Within PBEsol, SrCaTi2N4 [P4mm] is found to have a formation energy of -1.5 eV per atom.
YInSe2 [Amm2] was studied in HSE06, where its formation energy equals -1.4 eV per atom.
PbSi5C4Ge2 [P3m1] was studied in r²SCAN-L, where its formation energy equals 0.4 eV per atom.
RbCoSe2 [I-4m2] was studied in PBEsol, where its formation energy equals -0.5 eV per atom.
Cu3Ag3Al2 [P-62m] was studied in HSE06 (remark: doubtful: it includes the strain energy of another functional's geometry), where its formation energy equals -0.1 eV per atom.
Within PBEsol, YScSi2 [Amm2] is found to have a formation energy of -0.9 eV per atom.
Within r2SCAN, ScZr2N [Cmmm] is found to have a formation energy of -1.0 eV per atom.
HfAuZn4 [P6/mmm] was studied in SevenNet-0 (machine-learned potential), where its formation energy equals -0.2 eV per atom.
HRhTe2 [Pmn2_1] was studied in PBEsol (remark: doubtful: it includes the strain energy of another functional's geometry), where its formation energy equals -0.1 eV per atom.
Gd2B [R-3m] was studied in PBEsol, where its formation energy equals 0.1 eV per atom.
V2Co [I4/mcm] was studied in HSE06, where its formation energy equals 0.1 eV per atom.
Within r2SCAN, Ga3AlSb3As [Cm] is found to have a formation energy of -0.3 eV per atom.
Within vdW-DF3-opt1, Cd5SnS4Te2 [P3m1] is found to have a formation energy of -0.5 eV per atom.
copper aluminum disulfide [P4_2/m] was studied in r2SCAN, where its formation energy equals -0.8 eV per atom.
Within PBEsol, Rh5Cd [P4/mmm] is found to have a formation energy of 0.0 eV per atom.
CsNaCdO2 [C2/m] was studied in rVV10 (remark: doubtful: it includes the strain energy of another functional's geometry), where its formation energy equals -1.3 eV per atom.
Within LAK, Hg2SnGeP4 [I-4] is found to have a formation energy of 0.1 eV per atom.
Within r2SCAN, Li6SbAs [P4/mmm] (1 + 1 superlattice) is found to have a formation energy of -0.8 eV per atom.
Within PBEsol, LiAu2Si [Fm-3m] is found to have a formation energy of -0.3 eV per atom.
BaSrLaTaO6 [Cm] was studied in optB88-vdW, where its formation energy equals -3.5 eV per atom.
Within TPSS, CaMgBi [I4/mmm] (remark: doubtful: it includes the strain energy of another functional's geometry) is found to have a formation energy of -0.6 eV per atom.
Within LDA, CdV2Te4 [C2/m] (remark: doubtful: it includes the strain energy of another functional's geometry) is found to have a formation energy of -0.2 eV per atom.
Within PET-MAD-S 1.6 (machine-learned potential), Na2Li2BaP2 [R-3m] is found to have a formation energy of -0.8 eV per atom.
HfPd2Te6 [R-3] was studied in PET-OMAD-S (machine-learned potential), where its formation energy equals -0.4 eV per atom.
Within TM, TiNbN2 [Pmm2] is found to have a formation energy of -1.4 eV per atom.
Ti6Ga2P [P-62m] was studied in r2SCAN, where its formation energy equals -0.7 eV per atom.
IrRh4Al5 [P4/m] was studied in MACE-MPA-0 (machine-learned potential), where its formation energy equals -1.1 eV per atom.
lead(IV) sulfide [I4/mcm] was studied in RPA@r²SCAN, where its formation energy equals -0.5 eV per atom.
Within HSE06, Zn7Al [Fm-3m] (remark: doubtful: it includes the strain energy of another functional's geometry) is found to have a formation energy of 0.1 eV per atom.
TaNbSi [Fmmm] was studied in r²SCAN+SOC, where its formation energy equals -0.6 eV per atom.
Within r2SCAN, LuCoH6 [R-3m] is found to have a formation energy of -0.4 eV per atom.
Within r2SCAN, RbGaF3 [P-1] is found to have a formation energy of -2.8 eV per atom.